Simulation summary

Ni5IrTe12 in C2/m was studied in r2SCAN+rVV10, where its heat of formation equals -0.25 eV per atom.